According to DD-RSH-CAM + a hydrogenic model with r2SCAN's band mass, the point defect Li<sub>i</sub> in zinc-blende gallium antimonide [F-43m, No. 216] (remark: an unsure finite-size correction; a lower state may be missing; spin-orbit coupling matters here, and is left out; this method missed its lab check) has an ε(+/0) − E<sub>v</sub> of 1.01 eV and an E<sub>c</sub> − ε(+/0) of 0.00 eV. According to DD-r2SCAN, Sb on B's site in cubic BAs [F-43m] (net spin 1 μB at charge +1 and 0 μB at charge 0) has an ε(+/0) − E<sub>v</sub> of 1.35 eV and an E<sub>c</sub> − ε(+/0) of 0.53 eV. According to r2SCAN+rVV10 with HSE06 band edges, the point defect Pd<sub>Cd</sub> in zinc-blende cadmium telluride [F-43m, No. 216] (remark: spin-orbit coupling matters here, and is left out; less sure for a partly filled d or f shell; a charge may not be stable) has an ε(−/2−) − E<sub>v</sub> of 1.51 eV and an E<sub>c</sub> − ε(−/2−) of 0.07 eV. According to HSE06, the point defect Cl<sub>i</sub> in fluorite calcium fluoride (remark: a lower state may be missing; the guest may have taken a host atom's site; the carriers may be the host's own; a charge may not be stable; the host's gap may be too narrow; this method missed its lab check) has an ε(3+/+) − E<sub>v</sub> of 0.96 eV and an E<sub>c</sub> − ε(3+/+) of 8.48 eV. At the HSE06 level, the (N<sub>O</sub> + V<sub>O</sub>) complex in disilicon dinitride oxide [Cmc2<sub>1</sub>, No. 36] (in its lowest form at each charge) (remark: its two charges lie on unlike sites or axes; not checked against measurements) shows an ε(+/0) − E<sub>v</sub> of 1.90 eV, a pressure coefficient of the energy separation from the VBM up to the (+1/0) level of -89 meV/GPa and a pressure coefficient of the depth of the (+1/0) charge transition level below the conduction band edge of 147 meV/GPa. At the G0W0 from r2SCAN + r2SCAN+rVV10 relaxation energies level, Bi on Al's site in Al4Sb3As [P-43m] (an ordered alloy) (remark: spin-orbit coupling matters here, and is left out; not converged with the cell's size; not checked against measurements) shows an ε(+/0) − E<sub>v</sub> of 0.66 eV. According to DD-RSH-CAM, the point defect Rh<sub>Ge</sub> in Ge<sub>4</sub>S<sub>3</sub>Se [P-1, No. 2] (an ordered alloy, on the 2i site with 2 S + 1 Se neighbours at a mean 2.48 Å) (remark: a lower state may be missing; less sure for a partly filled d or f shell) has an ε(+/0) − E<sub>v</sub> of 0.29 eV, an E<sub>c</sub> − ε(+/0) of 1.29 eV, an ε(0/−) − E<sub>v</sub> of 0.82 eV and an E<sub>c</sub> − ε(0/−) of 0.75 eV. At the DD-r2SCAN level, the point defect N<sub>O</sub> in cubic yttrium oxide (net spin 0 μB at charge +1 and 1 μB at charge 0) (remark: one charge is never the lowest (negative U); the spin is unsure) shows an ε(+/0) − E<sub>v</sub> of 1.87 eV and an E<sub>c</sub> − ε(+/0) of 4.94 eV. At the HISS level, the point defect V<sub>N</sub> in h-boron nitride [P6<sub>3</sub>/mmc, No. 194] (net spin 1 μB at charge 0 and 0 μB at charge -1) (remark: this method missed its lab check) shows an ε(0/−) − E<sub>v</sub> of 4.95 eV and an E<sub>c</sub> − ε(0/−) of 1.31 eV. According to G0W0 from r2SCAN + r2SCAN relaxation energies, interstitial Ta in InAlP2 [P-4m2] (remark: a lower state may be missing; spin-orbit coupling matters here, and is left out; less sure for a partly filled d or f shell; a charge may not be stable; not converged with the cell's size; not checked against measurements) has an ε(0/−) − E<sub>v</sub> of 2.32 eV. At the G0W0 from r2SCAN + r2SCAN+rVV10 relaxation energies level, the point defect B<sub>i</sub> in BiSbTe<sub>3</sub> [P2/m, No. 10] (an ordered alloy) (remark: an unsure finite-size correction; a charge may not be stable; a lower state may be missing; spin-orbit coupling matters here, and is left out; not converged with the cell's size; not checked against measurements) shows an ε(3+/+) − E<sub>v</sub> of 0.20 eV. At the HSE06 level, the (S<sub>C</sub> + V<sub>C</sub>) complex in diamond (carbon) (in its lowest form at each charge) shows an ε(0/−) − E<sub>v</sub> of 3.70 eV, a pressure coefficient of the energy separation from the VBM up to the (0/-1) level of 11 meV/GPa and a pressure coefficient of the depth of the (0/-1) charge transition level below the conduction band edge of -5 meV/GPa.